First-principles data

GGA-PBEsol gives LiInS2 [Pmmm] a density of 3.200 g/cm³, a mean distance to the nearest neighbour of 2.526 Å, a lattice constant a of 3.628 Å, a lattice constant b of 3.888 Å, a lattice constant c of 6.839 Å and a mean distance from the In site to its 4 nearest neighbours of 2.510 Å. In the lab, LiInS2 (Pna21) shows a density of 3.44 g/cm³ (single crystal, annealed, rose-coloured).
PET-OMat-S+D3(BJ) (machine-learned potential) predicts that Sc2In2AlN5 [R3m] (+0.8% biaxial strain in the (0001) plane) has a volume of 11.4 Å³ per atom.
AM05 gives ordered Si0.5Ge0.5 [Cm, monoclinic] a volume of 21.5 Å³ per atom.
GGA-PBE gives MnSiO4 [Cmmm] (+1% biaxial strain in the (001) plane) a volume of 8.9 Å³ per atom.
optB88-vdW predicts that InGaPAs [Pm, monoclinic] (ε_biax = +1.2% in the (100) plane) has an energy relative to the unstrained cell of 1.985 meV/atom and a mean in-plane stress, positive in tension of 1.007 GPa.
PET-OMAD-S (machine-learned potential) gives PtCu5 [C2/m, monoclinic] a volume of 12.0 Å³ per atom.
GGA-PBEsol gives inverse perovskite Ti3InN a volume of 14.3 Å³ per atom.
optB88-vdW predicts that Co2Cu3 [R-3m, rhombohedral] (ε_biax = +1% in the (0001) plane) has a calculated band gap of 0.00 eV.
GGA-PBEsol predicts that Cs2InTlH6 [Fm-3m, cubic] has an energy of formation of -0.05 eV per atom.
PET-OMat-S (machine-learned potential) gives MoSiC2 [P3m1, trigonal] (+1.5% [0001] uniaxial strain) a volume of 11.7 Å³ per atom.
AM05 predicts that InYAl2N4 [Cm, monoclinic] has a volume of 13.4 Å³ per atom.
PET-OMat-S (machine-learned potential) gives InGaAlSb3 [P3m1, trigonal] (remark: without LO-TO splitting) a top optical phonon of 303 cm⁻¹.
GGA-PBEsol predicts that InGaSe3 [R3c] (remark: doubtful) has a density of states within about 0.2 eV of the Fermi level of 0.034 states/eV per atom.
GGA-PBEsol predicts that Li4SnO4 [I4/m, tetragonal] has an energy of formation of -1.79 eV per atom.
PBE0 predicts that ordered Sc0.75In0.25N [Cmmm, orthorhombic] has a calculated smallest direct gap of 2.530 eV.
GGA-PBEsol predicts that ordered In0.4Sc0.6N [Immm, orthorhombic] (at the lattice parameters of Y2Sc3N5) has a mean distance to the nearest neighbour of 2.287 Å and a mean distance from the In site to its 6 nearest neighbours of 2.351 Å.